Calculated properties

compound	space group	case	method	remark	result
monoclinic Cs2HgCl4 (cesium mercury chloride)	P21, No. 4	-1.6% biaxial strain parallel to (010)	GLLB-SC	doubtful	orientationally averaged effective hole mass (harmonic average) 1.762 mₑ
cubic AlB3P4	P-43m, No. 215	-	DFT (PBEsol)	-	orientationally averaged effective hole mass (harmonic average) 0.293 mₑ
monoclinic HfZrO4 (hafnium zirconium oxide)	Pc, No. 7	-	DFT (PBE)	doubtful	orientationally averaged effective hole mass (harmonic average) 2.312 mₑ
Al2O3	R-3	+2% uniaxial strain along [0001]	DFT (r2SCAN)	-	orientationally averaged effective hole mass (harmonic average) 2.095 mₑ
rhombohedral YAlN2 (yttrium aluminum nitride)	R-3m, No. 166	with the lattice vectors of YScN2	SCAN	-	orientationally averaged effective hole mass (harmonic average) 0.460 mₑ
tetragonal BaPbHf2O6 (barium lead hafnium oxide)	P4/mmm, No. 123	-2% biaxial strain parallel to (001)	DFT (LDA)	doubtful	orientationally averaged effective hole mass (harmonic average) 1.466 mₑ
rhombohedral ZnSiN2	R3m, No. 160	-	SCAN	-	orientationally averaged effective hole mass (harmonic average) 0.662 mₑ
cubic perovskite HfPbO3	-	-	RPBE	doubtful	orientationally averaged effective hole mass (harmonic average) 0.490 mₑ
monoclinic Sn3GeO4	C2/m, No. 12	-	rev-vdW-DF2	-	orientationally averaged effective hole mass (harmonic average) 1.513 mₑ
berlinite (AlPO4)	P3121, No. 152	at a pressure of 15 GPa	DFT (PBEsol)	-	orientationally averaged effective hole mass (harmonic average) 3.078 mₑ
orthorhombic In4GaP5 (indium gallium phosphide)	Imm2, No. 44	-1.2% uniaxial deformation along [001]	LAK	-	orientationally averaged effective hole mass (harmonic average) 0.251 mₑ
trigonal Al2SeS	P3m1, No. 156	+4.5% biaxial strain parallel to (0001)	r²SCAN+D3(BJ)	-	orientationally averaged effective hole mass (harmonic average) 0.564 mₑ; mean in-plane normal stress in the tension-positive convention 5.206 GPa